DFT results

According to SevenNet-0 (machine-learned potential), FeV₃ (Fm-3m, #225) (on the lattice of V3Mo) has a lowest optical phonon at the zone centre (negative if imaginary) of -83.84 cm⁻¹.
At the MEAM (force field) level, wurtzite AlN (P6₃mc, #186) (+0.8% uniaxial strain along [0001]) shows a lowest optical phonon at the zone centre (negative if imaginary) of 188.9 cm⁻¹.
At the PET-OMat-S (machine-learned potential) level, ordered InP₀.₅As₀.₅ (R-3m, #166) shows a lowest optical phonon at the zone centre (negative if imaginary) of 39.37 cm⁻¹.
At the PBEsol level, Al6P5As (P-4m2) (at 4 GPa) shows a lowest optical phonon at the zone centre (negative if imaginary) of 73.31 cm⁻¹.